crystal, space group, system, functional, remark, result
low-density amorphous InGaZnO₄ (4.75 g/cm³), -, "In atom (bonded to 4 O at 2.03 to 2.08 Å), pristine structure from quench run 6", LAK on r²SCAN geometries, "such values missed their lab check, which had only other elements; a learned potential made the glass; the sign means little, as η is near 1", C_Q (e²qQ/h) of ¹¹⁵In -98 MHz
ε-Au₃In, -, "geometry optimized at the r²SCAN level, axis convention a < c < b", r²SCAN with spin–orbit coupling, -, G/A (ballistic) across (001) 0.691 ×10¹⁵ S/m²; G/A (ballistic) across (100) 0.798 ×10¹⁵ S/m²; G/A (ballistic) across (010) 0.758 ×10¹⁵ S/m²; G/A (ballistic) across (110) 0.803 ×10¹⁵ S/m²; G/A (ballistic) across (101) 0.778 ×10¹⁵ S/m²; G/A (ballistic) across (011) 0.731 ×10¹⁵ S/m²
gas-phase dissociative ionization e⁻ + SiH2(OMe)2 → SiH2(OMe) + OCH3⁺ (rearranged) + 2 e⁻, -, -, r²SCAN-D4//ωB97X-D3(BJ), not checked against measurements, minimum energy thermochemically required for the reaction at 0 K 12.12 eV
gaseous Ge(OH)(Me-amd), -, "name: (N,N'-dimethylacetamidinato)(hydroxo)germanium", ωB97X-D3(BJ), -, R_Ge–O 1.806 Å; central atom–ligand distance d(Ge–N) 2.064 Å; angle subtended at Ge by two N atoms 63 °; N–Ge–O angle 99 °
hafnium oxide, "Pca2₁, orthorhombic", "Si_Hf-N_O pair, most stable configuration of each charge state", HSE06 hybrid DFT, not checked against measurements, "relaxation volume in charge state +3 with the Fermi level at the valence band maximum -1.6 Å3; relaxation volume for q = +3, EF at the CBM 2.6 Å3; gradient of formation energy against tensile biaxial strain, (001) plane, charge +3, p-type limit (EF at VBM) -48 meV/%; formation energy strain slope, uniaxial tension ∥ [100], q = +3, EF − E_VBM = 0 -23 meV/%"
ruthenium, "P6₃/mmc, hexagonal", Ag impurity, optB86b-vdW on r²SCAN geometries, the same calculation in r2SCAN missed its lab check on differences between solutes, "activation energy for vacancy-mediated diffusion at equilibrium, referenced to the most stable site 4.80 eV"
the aqueous cleavage of the Si-O bond of Si(OH)3-OSiH3 (a cluster model of SiO2) by HF, -, "1 further explicit water, etchant at 1 mol/L, associative path", PBE0-D3(BJ)/SMD//B3LYP-D4, "this method missed its lab check; in ωB97M-V/SMD it lies below a neighboring minimum, so is no barrier from that side", "G_rel of the 3rd TS (Si-O bond-breaking step, T = 25 °C, zero at isolated reactants) 38.8 kJ mol⁻¹"
one Bi atom on suspended monolayer 1H-MoS₂ where the two S atoms of one column are both exchanged for O, -, -, HSE06+rVV10 on r²SCAN+rVV10 geometries, not checked against measurements; assumes that the spin changes freely, energy barrier for passing through the monolayer from the landing site 6.33 eV